DFT results

Calculations on a single Mo adatom at an Co-substituted close-packed step of Mo(110), with every second edge atom replaced by Co with r²SCAN+rVV10 (remark: the added element's arrangement is assumed) yield an adsorption energy difference between the foot of the step and the terrace (step minus terrace, negative if the step is favored) of -0.613 eV.

With DFT (PBEsol), we obtain for a single Mo adatom at a B step (with a triangular microfacet) of Ru(0001) an adsorption energy difference between the foot of the step and the terrace (step minus terrace, negative if the step is favored) of -0.715 eV.

Calculations on a single silver adatom at a close-packed step of Cu(100) with RPBE yield an adsorption energy difference between the foot of the step and the terrace (step minus terrace, negative if the step is favored) of -0.249 eV.

With DFT (PBEsol), we obtain for a single Rh adatom at an A step (with a square microfacet), with Sb in every second site of its edge, of Rh(111) (remark: the adatom is metastable, as it's lower once it enters or rearranges the surface; the added element's arrangement is assumed) an adsorption energy difference between the foot of the step and the terrace (step minus terrace, negative if the step is favored) of -1.182 eV.

Calculations on a single ruthenium adatom at a close-packed step of Ir(100) with r²SCAN+rVV10 (remark: functionals disagree on its spin) yield an adsorption energy difference between the foot of the step and the terrace (step minus terrace, negative if the step is favored) of -0.302 eV.

Calculations on one adsorbed Re atom at an A-type step (square, {100}-like step face) on Re(0001) with r²SCAN+rVV10 yield an adsorption energy difference between the foot of the step and the terrace (step minus terrace, negative if the step is favored) of -1.183 eV.

With RPBE, we obtain for a single W adatom at an A step (with a square microfacet) of Pt(111) (remark: the adatom is metastable, as it's lower once it enters or rearranges the surface) an adsorption energy difference between the foot of the step and the terrace (step minus terrace, negative if the step is favored) of -1.393 eV.

Calculations on a lone Ru adatom on stepped Ni(111) at the B step (triangular microfacet) with RPBE (remark: the adatom is metastable, as it's lower once it enters or rearranges the surface) yield an adsorption energy difference between the foot of the step and the terrace (step minus terrace, negative if the step is favored) of -0.903 eV.